DFT results

TaNb3S8 (P2/m), +1.5% biaxial strain in the (001) plane, other dimensions held by GFN1-xTB (tight binding) (remark: doubtful: this method may have relaxed the cell to another structure than the given one) => near-Fermi-level density of states (DOS, window half-width ≈ 0.4 eV) 1.198 states/eV per atom, E(ε) − E(0) 4.866 meV per atom, mean in-plane stress (negative in compression) 2.844 GPa
Na2In2GeS6 (Cc), -1.6% strain applied along the [001] axis by PBEsol => E(ε) − E(0) 0.815 meV per atom, σ (uniaxial, tension positive) -0.545 GPa
4H-SnS2 (P63mc) by PBE+D3(BJ) => unit cell dimension a 3.666 Å, c 11.64 Å, mass per unit volume 4.481 g/cm³, mean nearest-neighbor separation 2.582 Å, minimum distance from Sn to any other atom 2.581 Å [measured: a = 3.65, c = 11.8 Å (berndtite-4H); SnS2 (α): density = 4.5 g/cm³]
PbAs2CSe5 (P3m1) by LDA => V/N 21 A^3/atom
PbTiCl3I3, sheet, isotropic in-plane strain of +0.8% by PW91 (remark: doubtful) => E_vac − E_CBM 4.8 eV
Ca2WMoO8 (C2), -1.2% strain applied along the [010] axis by PBE => hole effective mass (harmonic mean over directions) 3.617 m₀, E(ε) − E(0) 0.321 meV per atom, σ (uniaxial, tension positive) -0.412 GPa
Ga7AlN8 (Cm) by LDA => hole effective mass (harmonic mean over directions) 0.427 m₀
InGaS2 (P-6m2) by PBE+D3(BJ) => ΔHf -0.6 eV/atom
CoAl2 (Cmmm), at p = 15 GPa by LDA => distance from Co to its farthest first-shell neighbor 2.932 Å, (V − V0)/V0 -7.713 %
Cu3NbSe2S2 (Cmm2), biaxial ε∥ = -0.5%, (001) plane by GLLB-SC (remark: doubtful) => effective mass of electrons 1.13 m₀
CdHgZnTe3 (Imm2) by Stillinger-Weber (force field) => VRH shear modulus G 17.77 GPa, VRH-averaged elastic modulus E 47.21 GPa, Poisson's ratio νH in the Hill approximation 0.328, longitudinal wave velocity of the polycrystalline aggregate 3.244 km s⁻¹, polycrystalline transverse sound velocity 1.641 km s⁻¹, θD from the mean sound velocity 172.7 K
HfGe2SiO8 (P2) by PBE => effective mass of electrons 0.38 m₀